* orthorhombic hafnia [Pca2_1, no. 29], fluorine–strontium complex (FO–SrHf), charge 0, spin 1/2, on the O site with 3 Hf at a mean 2.10 Å, about C1 symmetry, nucleus: F with 2 Hf at 2.09 to 2.18 Å and 1 Sr at 2.44 Å, part of the defect, 3.4 Å from the atom with the most spin: PBEsol on HSE06 geometries (remark: this charge is never the stable one; the electron may be partly the host's own) Voronoi spin population of the atom 0.000 electrons
* zinc blende silicon carbide, cobalt at the silicon position (CoSi), 3C polytype, charge -2, spin 3/2, about Td symmetry, nucleus: C with 4 Si at 1.88 to 1.89 Å, 5.66 Å from the atom with the most spin, mean of 4 alike: r2SCAN on HSE06 geometries Voronoi spin population of the atom 0.001 electrons